NaCdP (space group P4/nmm), (101) surface by r2SCAN meta-GGA → surface energy 0.47 J/m2
HfSn (space group P2<sub>1</sub>3), (110) slab by DFT (PBEsol) → surface energy 1.34 J/m2
BeSiN<sub>2</sub> (space group R32), (01-11) slab by r2SCAN meta-GGA → surface energy 1.78 J/m2
La2NiGa3 (space group P6/mmm), (11-21) surface, no spin by r2SCAN meta-GGA → surface energy 1.08 J/m2
Co<sub>4</sub>NiIr<sub>5</sub> (space group Amm2), (051) slab by r2SCAN meta-GGA → surface energy 2.43 J/m2
Re3N4 (space group I-43d), (110) surface by r2SCAN meta-GGA (remark: perhaps lowered by a distortion) → surface energy 0.53 J/m2
Mg3MoN4 (space group C2/m), (110) surface by r2SCAN meta-GGA (remark: perhaps lowered by a distortion) → surface energy 1.10 J/m2
Mn<sub>4</sub>Ge (space group C2/m), (112) slab by r2SCAN meta-GGA → surface energy 1.12 J/m2